Compound, Symmetry, Theory, Volume [Å³ per atom]
Cs4Rb3GdO5, "R3, rhombohedral", DFT (PBE), 31
GdPtCu3Be, P-6m2, r2SCAN meta-GGA, 15